Computed values

Task: estimate the DFT (PBEsol) result for an isolated sheet of ScGeBiS4 (remark: doubtful).
Answer: ionization energy 6.56 eV